Within PBEsol, InTaNbC in P-3m1 is found to have a bulk modulus of 181 GPa.

LaNiCd in P-62m was studied in MACE-MPA-0 (machine-learned potential), where its bulk modulus equals 58 GPa.

Within PBEsol, MnScC2 in P4/nmm is found to have a bulk modulus of 204 GPa.

Within PET-MAD-S 1.6 (machine-learned potential), Tl5HF4 in C2/m is found to have a bulk modulus of 32 GPa.

CuNiY in Pmma was studied in SevenNet-0 (machine-learned potential) (remark: doubtful: it relaxed to a cell whose proportions differ from the given one's by over 8%), where its bulk modulus equals 85 GPa.

Al5RhNb in P4/mmm was studied in SOGGA, where its bulk modulus equals 137 GPa.

Within r2SCAN, Cs2PF6 in Fm-3m is found to have a bulk modulus of 18 GPa.

Within r2SCAN, PbMnSb2O8 in Cmmm (in the MnSnSb2O8 lattice) is found to have a bulk modulus of 207 GPa.